With HSEsol, we obtain for Al<sub>2</sub>InY<sub>5</sub> (Fmmm, #69) an average DOS within approximately ±0.4 eV of the Fermi level of 0.698 states/eV per atom. With hybrid DFT (HSE06), we obtain for a substitutional zirconium impurity at the strontium site in ordered Ba<sub>0.5</sub>Sr<sub>0.125</sub>Ca<sub>0.375</sub> (P4/mmm, #123) (1 out of 4) an average DOS within approximately ±0.4 eV of the Fermi level of 1.306 states/eV per atom. With rVV10, we obtain for Np<sub>3</sub>Se<sub>4</sub> (I-43d, #220) an average DOS within approximately ±0.4 eV of the Fermi level of 1.666 states/eV per atom, a DOS spin polarization near E<sub>F</sub> of 96.88 % and a largest single-site spin moment (m<sub>max</sub>) of 3.891 μB. With DFT (LDA), we obtain for Ti2In (P63/mmc) an average DOS within approximately ±0.4 eV of the Fermi level of 1.305 states/eV per atom. Calculations on neutral palladium on the tin site (site 2 of 3) in Sn<sub>4</sub>Cu<sub>3</sub>PdSr<sub>2</sub> (P-4m2, #115) (calculated in a cell of 30 atoms) with hybrid DFT (HSE06) yield an average DOS within approximately ±0.4 eV of the Fermi level of 0.355 states/eV per atom. Calculations on Ti<sub>3</sub>Co<sub>2</sub>Ge<sub>4</sub> (C2/m, #12) with mBEEF yield an average DOS within approximately ±0.4 eV of the Fermi level of 0.651 states/eV per atom. Calculations on a substitutional phosphorus impurity at the sulfur site (8-fold site) in NpS<sub>2</sub> (P4/nmm, #129) (1 out of 16) with DFT (PBEsol) yield an average DOS within approximately ±0.4 eV of the Fermi level of 1.835 states/eV per atom, a DOS spin polarization near E<sub>F</sub> of 89.63 %, a cell spin magnetic moment of 28.84 μB and a largest single-site spin moment (m<sub>max</sub>) of 3.289 μB. With DFT (LDA), we obtain for neutral antimony on the gallium site (next to 1 In, 1 P and 2 Sb) in Ga<sub>3</sub>In<sub>3</sub>P<sub>4</sub>Sb<sub>2</sub> (P1, #1) (calculated in a cell of 36 atoms) an average DOS within approximately ±0.4 eV of the Fermi level of 0.113 states/eV per atom. Calculations on SrCa5Ag6 (P2/m) with DFT (PBEsol) yield an average DOS within approximately ±0.4 eV of the Fermi level of 0.672 states/eV per atom. Calculations on a neutral vacancy on the copper sublattice in Cu<sub>3</sub>Rh<sub>3</sub>Ir (P6<sub>3</sub>/m, #176) (calculated in a cell of 28 atoms) with DFT (r2SCAN) yield an average DOS within approximately ±0.4 eV of the Fermi level of 1.025 states/eV per atom. With DFT (PBEsol), we obtain for neutral aluminum on the phosphorus site in NiAs-type aluminum monophosphide (P6<sub>3</sub>/mmc, #194) (calculated in a cell of 72 atoms) an average DOS within approximately ±0.4 eV of the Fermi level of 0.153 states/eV per atom. With r2SCAN+D3(BJ), we obtain for ordered Hf<sub>2</sub>Ta<sub>0.5</sub>Nb<sub>0.5</sub>Se<sub>3</sub>Te<sub>3</sub> (P1, #1) an average DOS within approximately ±0.4 eV of the Fermi level of 0.389 states/eV per atom and a ΔH<sub>mix</sub> relative to Hf<sub>2</sub>TaSe<sub>3</sub>Te<sub>3</sub> (Cm) and Hf<sub>2</sub>NbSe<sub>3</sub>Te<sub>3</sub> (Cm) of -0.977 meV atom⁻¹.